Calculated properties

Crystal & Space group & System & Functional & Remark & Result \\
\hline
hexagonal Mg₂Ni₃Pt & P6₃/mmc & - & r2SCAN & - & G 59 GPa; E-modulus 155 GPa \\
(01-15)-oriented rhombohedral LaScHf₂N₄ surface & R-3m & - & r2SCAN & - & surface energy γ 1.53 J m⁻² \\
monoclinic MgFe₂O₃ & C2/c & neutral vacancy on the iron sublattice (V_Fe), μ_Fe at the Fe-rich limit & r2SCAN+U & - & formation enthalpy 0.65 eV \\
(121)-oriented monoclinic GaAl₃O₆ surface & P2₁ & - & r2SCAN & - & surface energy γ 1.72 J m⁻² \\
monoclinic (NH₄)₄KMgZn₆In₂F₂₁ & C2 & - & r2SCAN & - & separation between the STH level and the top of the valence band 3.07 eV; self-trapped hole (STH) binding energy 1.46 eV \\
triclinic CuCrO₄ & P-1 & - & r2SCAN+U+rVV10 & - & bulk modulus B 36 GPa \\
rhombohedral Li₁₃Zn₄N₇ & R3m & - & r2SCAN & - & E_form -0.46 eV per atom \\
orthorhombic Ta₃W & Immm & - & r2SCAN & - & G 80 GPa; E-modulus 215 GPa \\
orthorhombic AgMgAlS₃ & C222₁ & - & r2SCAN+rVV10 & - & bulk modulus B 65 GPa \\
rhombohedral Ni₈GaAl & R-3m & - & r2SCAN & - & total magnetic moment per atom 0.33 Bohr magnetons per atom \\
rhombohedral Na₃Lu₅Ag₂O₁₀ & R-3m & - & r2SCAN & - & total magnetic moment per atom 0.00 Bohr magnetons per atom \\
(0001)-oriented hexagonal TaAlB₄ surface & P6/mmm & slab: large & r2SCAN & - & r²SCAN adsorption energy of H -0.70 eV; r²SCAN adsorption energy of N -0.05 eV; difference in adsorption energies (H minus N) at the r²SCAN level -0.65 eV \\
InClF2 & Imma & (010) surface & HSE06, as a correction to r2SCAN+rVV10 & about 0.5 eV more on a face of like energy & ionization potential from the HSE06 hybrid functional 9.20 eV; HSE06 electron affinity 6.02 eV \\
orthorhombic Fe₇N₂ & C222₁ & - & r2SCAN & - & highest magnetic moment on any atom 2.74 Bohr magnetons; μ0M 2.19 T; absolute value of the spin polarization at EF 36 %; energy of the lowest non-ferromagnetic order relative to the ferromagnetic state 63.5 meV per magnetic atom \\
Cs8PbSn3Te12 & C2 & - & HSE06+D3 & - & total magnetic moment per atom 0.00 Bohr magnetons per atom \\
MgSb6 & C2/m & - & a learned potential, on slabs that it relaxed and DFT didn't & - & average surface energy of the equilibrium crystal shape from slabs relaxed with a machine-learned potential rather than DFT 0.35 J m⁻²; surface area share of the dominant form in the equilibrium morphology (slabs relaxed by ML potential, not DFT) 24 %; flatness of the equilibrium crystal shape from slabs relaxed with a machine-learning potential rather than DFT 1.06; elongation of the Wulff construction from slabs optimized with a machine learning interatomic potential but not with DFT 1.15; Wulff shape sphericity (MLIP-relaxed slabs, no DFT relaxation) 0.93 \\
LiScHf4Zr15O39 & P1 & - & r2SCAN & - & formation energy with respect to competing phases 34 meV per atom; cohesive energy of the solid 7.45 eV per atom \\
tetragonal LiAgIn₂S₄ & I-42m & - & r2SCAN+rVV10 & - & E_form -0.84 eV per atom \\
(112)-oriented monoclinic HfTi₂Ni₂ surface & C2/m & spin-restricted & r2SCAN & - & electron work function 4.02 eV \\
orthorhombic Al₃BC & Pnma & - & r2SCAN & - & volumetric mass density 2.86 g/cc; formation energy with respect to competing phases -75 meV per atom; cohesive energy of the solid 5.11 eV per atom \\
monoclinic CaLuScZrS₆ & C2 & - & r2SCAN & - & G 32 GPa; E-modulus 77 GPa \\
(0001)-oriented rhombohedral Ba₂BiI surface & R-3m & - & r2SCAN & may be polar & surface energy γ 0.53 J m⁻² \\
rhombohedral Sc₃IrO₆ & R-3 & - & r2SCAN & - & G 64 GPa; E-modulus 174 GPa \\
MoHg6P13Te & P-3 & - & HSE06 & - & calculated E_gap 0.00 eV \\
tetragonal Mg₃Tl₂Sn₃As₈ & P-42m & - & r2SCAN+rVV10 & - & total magnetic moment per atom 0.00 Bohr magnetons per atom \\
hexagonal Li₂PtSi₃ & P6₃/mmc & - & r2SCAN & - & E_form -0.53 eV per atom \\
tetragonal Sc₁₀Zr₁₀Ru₁₅Ag₉Si & I4 & - & r2SCAN & - & cell volume per atom 17.4 Å³ per atom \\
cubic Pb₂BiIr₃O₁₁ & Pn-3 & - & r2SCAN & - & cell volume per atom 12.7 Å³ per atom \\
(112)-oriented tetragonal W₅Ge₃ surface & I4/mcm & - & r2SCAN & - & surface energy γ 1.59 J m⁻² \\
triclinic Zr₁₅SbO₇N₁₇ & P1 & - & r2SCAN & - & volumetric mass density 5.85 g/cc; formation energy with respect to competing phases 50 meV per atom; cohesive energy of the solid 6.89 eV per atom \\
Ti2Zn5Al & I4/mmm & - & r2SCAN & - & E_form -0.29 eV per atom \\
hexagonal CaLaCu₄ & P6/mmm & - & r2SCAN & - & bulk modulus B 62 GPa \\